First-principles data

CdHg2S3 (Cc) / AM05 (remark: doubtful: it includes the strain energy of another functional's geometry) / energy of formation -0.28 eV/atom
ZnZr6Sn intermetallic (P-6m2) / PET-OMAD-S (machine-learned potential) / energy of formation -0.27 eV/atom